First-principles data

| crystal | space group | case | method | result |
|---|---|---|---|---|
| AgPbSn2Bi2 | P4bm | non-spin-polarized | r2SCAN+rVV10 | average volume per atom 28.5 Å³/atom |
| Zn3InN3 | R3m | - | DFT-r2SCAN | formation energy per atom -0.01 eV per atom |
| TlCu2AsS4 | I-42m | - | r2SCAN+rVV10 | magnetic moment 0.00 μ_B/atom |
| Bi6Po2Te4Se3 | P-3m1 | - | r2SCAN+D4 | average volume per atom 33.6 Å³/atom |
| NbO2I | Pnma | - | r2SCAN+D4 | shear modulus 26 GPa; Young modulus 64 GPa |
| In2BiSb | Cmmm | - | r2SCAN+rVV10 | magnetic moment 0.00 μ_B/atom |
| Ca2SCl2 | R-3m | - | DFT-HSE06 | theoretical smallest direct band-gap energy E_g,dir 5.43 eV |
| NiIn2O5 | Pnma | - | r2SCAN+U | formation energy per atom -1.39 eV per atom |
| LaFeSnO5 | P4/nmm | - | r2SCAN+U+rVV10 | average volume per atom 15.4 Å³/atom |
| ScFe3Co2 | P6/mmm | - | DFT-r2SCAN | average volume per atom 13.7 Å³/atom |
| Li6Mn9Rh7O32 | R-3m | - | r2SCAN+U | average volume per atom 10.6 Å³/atom |
| Sn2SbO6 | P-1 | - | r2SCAN+rVV10 | average volume per atom 12.3 Å³/atom |